Calculations on the hafnium tantalum titanium silicide Hf2TaTiSi8 (Pm) with DFT-LDA (remark: doubtful: it includes the strain energy of another functional's geometry) yield an energy of mixing ΔE_mix (reference states: HfTiSi4 and HfTaSi4, both in space group P21/m) of -3.896 meV/atom.